First-principles data

At the DFT-r2SCAN level, Ti2MoSn in P4/mmm shows a magnetization M of 0.0 μB per atom. According to DFT-r2SCAN, KGaH₂ in Pnma has a magnetization M of 0.0 μB per atom.